Q: What does DFT-LDA give for BeMg<sub>3</sub>Hg<sub>3</sub>Te<sub>7</sub> [R3m] (remark: doubtful: the gap is so narrow that the bands may be inverted)?
A: The directionally averaged hole effective mass (harmonic mean) is 0.109 m₀.

Q: What does GGA-PBE give for Mo<sub>2</sub>Cr [P-3m1]?
A: The mean density of states in a window of roughly ±0.2 eV centred on E<sub>F</sub> is 1.002 states/eV per atom.

Task: estimate the GGA-PBE result for ordered Mg<sub>0.4</sub>Zn<sub>0.6</sub>S<sub>0.8</sub>Se<sub>0.2</sub> [R3m].
Answer: V/N 22 Å^3/atom

Task: estimate the GGA-PBE result for Fe<sub>2</sub>Ni [I4/mmm].
Answer: total magnetic moment per atom 1.9 μ_B/atom